{"compound": "NbWSe2Te2", "space_group": "P3m1", "system": "ε_biax = +3% in the (0001) plane, all other strains zero", "method": "optB88-vdW", "DOS near EF (about ±0.2 eV) [states/eV per atom]": 0.595, "E_strained − E_unstrained [meV/atom]": 21.95, "average in-plane normal stress (+ tensile, − compressive) [GPa]": 4.400}
{"compound": "TiSiGe", "space_group": "F222", "method": "DFT-PBE", "DOS near EF (about ±0.2 eV) [states/eV per atom]": 0.374}
{"compound": "TaSiC2", "space_group": "P63mc", "system": "+1.5% uniaxial strain parallel to [1-100]", "method": "DFT-PBEsol", "DOS near EF (about ±0.2 eV) [states/eV per atom]": 0.360}
{"compound": "L12 MnPd3", "space_group": "Pm-3m", "method": "DFT (LDA)", "DOS near EF (about ±0.2 eV) [states/eV per atom]": 1.123, "Fermi-surface average of vF [10⁵ m/s]": 2.829, "spin polarization P close to the Fermi level [%]": 13.62, "maximum site-projected spin moment [μ_B]": 3.608, "observed": "MnPd3 (tetragonal, I4/mmm): ordered moment = 4.1 μB (for Mn, 77 K)"}
{"compound": "BaPdZnAs2", "space_group": "C2/m", "system": "+0.8% biaxial strain in the (001) plane", "method": "revPBE", "DOS near EF (about ±0.2 eV) [states/eV per atom]": 0.460}
{"compound": "HfZrW2Mo2", "space_group": "Imm2", "method": "LAK", "DOS near EF (about ±0.2 eV) [states/eV per atom]": 0.417}
{"compound": "AuGe2", "space_group": "Fm-3m", "method": "DFT-PBEsol", "DOS near EF (about ±0.2 eV) [states/eV per atom]": 0.520, "Fermi-surface average of vF [10⁵ m/s]": 8.587}
{"compound": "Zr5CN4", "space_group": "C2/m", "system": "(100) in-plane biaxial strain of +0.8%", "method": "DFT-r2SCAN", "DOS near EF (about ±0.2 eV) [states/eV per atom]": 0.293, "E_strained − E_unstrained [meV/atom]": 2.371, "average in-plane normal stress (+ tensile, − compressive) [GPa]": 4.034}
{"compound": "WMoPdSi3", "space_group": "Amm2", "method": "PBEsol+SOC", "DOS near EF (about ±0.2 eV) [states/eV per atom]": 0.749}
{"compound": "IrMoO5", "space_group": "Amm2", "method": "rSCAN", "DOS near EF (about ±0.2 eV) [states/eV per atom]": 0.245}
{"compound": "NbO (niobium(II) oxide)", "space_group": "Pm-3m", "method": "DFT-PBE", "DOS near EF (about ±0.2 eV) [states/eV per atom]": 0.400}
{"compound": "PbTiO2Se", "space_group": "P4/mmm", "system": "lattice parameters set to PbTiO2S values", "method": "DFT-r2SCAN", "remark": "doubtful", "DOS near EF (about ±0.2 eV) [states/eV per atom]": 0.054}
{"compound": "Fe5Co4Ni", "space_group": "R-3m", "method": "rSCAN", "remark": "doubtful: the average over energy may be far from the value at the Fermi level itself, and can even change the other way", "DOS near EF (about ±0.2 eV) [states/eV per atom]": 0.800, "spin polarization P close to the Fermi level [%]": -65.17}
{"compound": "WC-type molybdenum monophosphide", "method": "optB88-vdW", "DOS near EF (about ±0.2 eV) [states/eV per atom]": 0.412, "Fermi-surface average of vF [10⁵ m/s]": 5.910, "G_VRH [GPa]": 128.5, "E_Hill [GPa]": 319.9, "C11 [GPa]": 323.8, "C12 [GPa]": 116.3}
{"compound": "Co2NiSi3", "space_group": "P-3m1", "system": "lattice parameters set to Co2NiAl3 values", "method": "DFT-PBE", "DOS near EF (about ±0.2 eV) [states/eV per atom]": 0.558}
{"compound": "SiC", "space_group": "P-6m2", "method": "DFT-PBE", "DOS near EF (about ±0.2 eV) [states/eV per atom]": 0.285, "Fermi-surface average of vF [10⁵ m/s]": 10.77, "energy relative to the P3m1 phase [meV/atom]": 1078}
{"compound": "AgSn2", "space_group": "Fm-3m", "method": "PBEsol+SOC", "remark": "doubtful", "DOS near EF (about ±0.2 eV) [states/eV per atom]": 0.574, "Fermi-surface average of vF [10⁵ m/s]": 9.540}
{"compound": "AuS2", "space_group": "Fmmm", "method": "DFT (LDA)", "remark": "doubtful: it relaxed to a cell whose proportions differ from the given one's by over 8%", "DOS near EF (about ±0.2 eV) [states/eV per atom]": 1.043, "Fermi-surface average of vF [10⁵ m/s]": 2.939}
{"compound": "SnGe", "space_group": "F-43m", "system": "+0.75% shear strain between [110] and [001]", "method": "optB88-vdW", "DOS near EF (about ±0.2 eV) [states/eV per atom]": 0.068, "E_strained − E_unstrained [meV/atom]": 0.151, "shearing stress [GPa]": 0.223}
{"compound": "TaNi3", "space_group": "I4/mmm", "system": "on the lattice of TaPd3", "method": "PW91", "DOS near EF (about ±0.2 eV) [states/eV per atom]": 0.489, "Fermi-surface average of vF [10⁵ m/s]": 3.642, "maximum site-projected spin moment [μ_B]": 0.000}
{"compound": "Ca3Pb", "space_group": "Pm-3m", "system": "(110) in-plane biaxial strain of +1%", "method": "DFT-r2SCAN", "remark": "doubtful: the average over energy may be far from the value at the Fermi level itself, and can even change the other way", "DOS near EF (about ±0.2 eV) [states/eV per atom]": 0.418, "Fermi-surface average of vF [10⁵ m/s]": 1.451}
{"compound": "Sn3Si7", "space_group": "I-4m2", "method": "DFT-PBEsol", "DOS near EF (about ±0.2 eV) [states/eV per atom]": 0.147}
{"compound": "Hf2Ta2NbC5", "space_group": "R-3m", "system": "(0001) in-plane biaxial strain of -2%", "method": "DFT-PBE", "DOS near EF (about ±0.2 eV) [states/eV per atom]": 0.261, "E_strained − E_unstrained [meV/atom]": 18.23, "average in-plane normal stress (+ tensile, − compressive) [GPa]": -13.04}
{"compound": "NiAs-type AlAs", "space_group": "P63/mmc", "method": "DFT-PBEsol", "DOS near EF (about ±0.2 eV) [states/eV per atom]": 0.201, "Fermi-surface average of vF [10⁵ m/s]": 6.768, "energy difference ΔE with respect to the zincblende phase [meV/atom]": 177.1}
{"compound": "LaNdH6", "space_group": "R-3m", "method": "DFT-r2SCAN", "remark": "doubtful", "DOS near EF (about ±0.2 eV) [states/eV per atom]": 0.141, "spin polarization P close to the Fermi level [%]": 87.93}
{"compound": "face-centered cubic elemental silver", "method": "DFT (LDA)", "DOS near EF (about ±0.2 eV) [states/eV per atom]": 0.276, "Fermi-surface average of vF [10⁵ m/s]": 13.87}
{"compound": "NiSn3P4", "space_group": "I-42m", "system": "at 4 GPa", "method": "WC", "remark": "doubtful", "DOS near EF (about ±0.2 eV) [states/eV per atom]": 0.061}
{"compound": "NbSiC2", "space_group": "P63mc", "method": "DFT-PBE", "DOS near EF (about ±0.2 eV) [states/eV per atom]": 0.407}
{"compound": "NbRu2Al", "space_group": "P4/mmm", "system": "uniaxially strained by +2.4% along [100], zero transverse strain", "method": "DFT-PBEsol", "DOS near EF (about ±0.2 eV) [states/eV per atom]": 0.319}
{"compound": "1T-NbSe2", "space_group": "P-3m1", "system": "-2% biaxial strain in the (0001) plane", "method": "rev-vdW-DF2", "DOS near EF (about ±0.2 eV) [states/eV per atom]": 0.554, "Fermi-surface average of vF [10⁵ m/s]": 5.115, "E_strained − E_unstrained [meV/atom]": 8.340, "average in-plane normal stress (+ tensile, − compressive) [GPa]": -3.330}
{"compound": "BaNiS2", "space_group": "P4/nmm", "method": "DFT-PBEsol", "DOS near EF (about ±0.2 eV) [states/eV per atom]": 0.490}
{"compound": "InAlAs2", "space_group": "P-3m1", "system": "lattice parameters set to GaAlAs2 values", "method": "LDA+SOC", "DOS near EF (about ±0.2 eV) [states/eV per atom]": 0.301, "Fermi-surface average of vF [10⁵ m/s]": 6.795}